Computed values

r2SCAN+rVV10 predicts that MgRbCl<sub>3</sub> [P6<sub>3</sub>/mmc] has an average phonon frequency of the Rb atoms of 59 1/cm, an average phonon frequency of the Mg atoms of 252 1/cm and an average phonon frequency of the Cl atoms of 154 1/cm. r2SCAN predicts that Nb2AlC MAX phase [P63/mmc] has an average phonon frequency of the Nb atoms of 213 1/cm, an average phonon frequency of the Al atoms of 245 1/cm and an average phonon frequency of the C atoms of 601 1/cm. r2SCAN gives In<sub>2</sub>RuLi [Fm-3m] an average phonon frequency of the Li atoms of 337 1/cm, an average phonon frequency of the Ru atoms of 125 1/cm and an average phonon frequency of the In atoms of 118 1/cm. r2SCAN predicts that EuPdP [P63/mmc] has an average phonon frequency of the Eu atoms of 89 1/cm, an average phonon frequency of the Pd atoms of 122 1/cm and an average phonon frequency of the P atoms of 241 1/cm. r2SCAN gives SrTeO3 [P21/c] an average phonon frequency of the Sr atoms of 133 1/cm, an average phonon frequency of the Te atoms of 185 1/cm and an average phonon frequency of the O atoms of 387 1/cm. r2SCAN predicts that HfTiO4 [P-1] has an average phonon frequency of the Hf atoms of 153 1/cm, an average phonon frequency of the Ti atoms of 327 1/cm and an average phonon frequency of the O atoms of 458 1/cm. r2SCAN predicts that Al<sub>16</sub>Ru<sub>7</sub>Sc<sub>6</sub> [Fm-3m] has an average phonon frequency of the Sc atoms of 186 1/cm, an average phonon frequency of the Ru atoms of 160 1/cm and an average phonon frequency of the Al atoms of 286 1/cm. r2SCAN predicts that ZrOSe [P2<sub>1</sub>3] has an average phonon frequency of the Zr atoms of 193 1/cm, an average phonon frequency of the O atoms of 409 1/cm and an average phonon frequency of the Se atoms of 168 1/cm. r2SCAN gives Zn<sub>4</sub>Dy<sub>8</sub>Ba<sub>5</sub>O<sub>21</sub> [I4/m] an average phonon frequency of the Ba atoms of 103 1/cm, an average phonon frequency of the Dy atoms of 147 1/cm, an average phonon frequency of the Zn atoms of 195 1/cm and an average phonon frequency of the O atoms of 372 1/cm. r2SCAN+U predicts that Na<sub>2</sub>FeSO<sub>4</sub>F<sub>3</sub> [P2<sub>1</sub>/m] has an average phonon frequency of the Na atoms of 164 1/cm, an average phonon frequency of the Fe atoms of 274 1/cm, an average phonon frequency of the S atoms of 680 1/cm, an average phonon frequency of the O atoms of 502 1/cm and an average phonon frequency of the F atoms of 289 1/cm. r2SCAN gives AlScO<sub>3</sub> [R-3] an average phonon frequency of the Sc atoms of 299 1/cm, an average phonon frequency of the Al atoms of 401 1/cm and an average phonon frequency of the O atoms of 473 1/cm. r2SCAN gives AgCu<sub>7</sub> [I4/mmm] an average phonon frequency of the Cu atoms of 162 1/cm and an average phonon frequency of the Ag atoms of 143 1/cm. r2SCAN gives V<sub>3</sub>GaNiSe<sub>8</sub> [R3m] a phonon band center of 168 1/cm, a Θ<sub>D</sub> from the first moment of the phonon DOS of 322 K, a maximum phonon gap width Δω<sub>max</sub> of 27 1/cm, a zero-point energy of 31.2 meV/atom and a specific heat at constant volume at 298 K of 0.334 J/(g K). r2SCAN predicts that alpha-Ga<sub>2</sub>O<sub>3</sub> [R-3c] has an average phonon frequency of the Ga atoms of 237 1/cm and an average phonon frequency of the O atoms of 488 1/cm. r2SCAN gives SmLiP<sub>4</sub>O<sub>12</sub> [C2/c] an average phonon frequency of the Li atoms of 398 1/cm, an average phonon frequency of the Sm atoms of 135 1/cm, an average phonon frequency of the P atoms of 644 1/cm and an average phonon frequency of the O atoms of 533 1/cm. r2SCAN+rVV10 predicts that Ga<sub>2</sub>AgAsSe<sub>2</sub> [I-4m2] has an average phonon frequency of the Ag atoms of 75 1/cm, an average phonon frequency of the Ga atoms of 174 1/cm, an average phonon frequency of the As atoms of 192 1/cm and an average phonon frequency of the Se atoms of 152 1/cm. r2SCAN gives Fe<sub>2</sub>TbB<sub>2</sub> [I4/mmm] an average phonon frequency of the Tb atoms of 116 1/cm, an average phonon frequency of the Fe atoms of 254 1/cm and an average phonon frequency of the B atoms of 462 1/cm. r2SCAN+U predicts that Ti<sub>2</sub>FeO<sub>5</sub> [C2/c] has an average phonon frequency of the Fe atoms of 197 1/cm, an average phonon frequency of the Ti atoms of 305 1/cm and an average phonon frequency of the O atoms of 429 1/cm. r2SCAN predicts that NbSr<sub>3</sub>Ba<sub>3</sub>O<sub>8</sub> [R-3m] has an average phonon frequency of the Ba atoms of 91 1/cm, an average phonon frequency of the Sr atoms of 127 1/cm, an average phonon frequency of the Nb atoms of 226 1/cm and an average phonon frequency of the O atoms of 315 1/cm. r2SCAN gives KReF8 [P4/nmm] an average phonon frequency of the K atoms of 92 1/cm, an average phonon frequency of the Re atoms of 217 1/cm and an average phonon frequency of the F atoms of 360 1/cm. r2SCAN predicts that HfCr<sub>3</sub>Cu<sub>2</sub>S<sub>8</sub> [Pmna] has an average phonon frequency of the Cu atoms of 142 1/cm, an average phonon frequency of the Cr atoms of 219 1/cm, an average phonon frequency of the Hf atoms of 101 1/cm and an average phonon frequency of the S atoms of 273 1/cm. r2SCAN gives WCu<sub>6</sub>SiS<sub>8</sub> [P6<sub>3</sub>mc] an average phonon frequency of the Cu atoms of 131 1/cm, an average phonon frequency of the W atoms of 168 1/cm, an average phonon frequency of the Si atoms of 371 1/cm and an average phonon frequency of the S atoms of 285 1/cm. r2SCAN+U gives Co<sub>3</sub>O<sub>2</sub>F<sub>4</sub> [P2<sub>1</sub>/c] an average phonon frequency of the Co atoms of 245 1/cm, an average phonon frequency of the O atoms of 453 1/cm and an average phonon frequency of the F atoms of 296 1/cm. r2SCAN predicts that BaB<sub>6</sub> [Pm-3m] has an average phonon frequency of the Ba atoms of 118 1/cm and an average phonon frequency of the B atoms of 674 1/cm.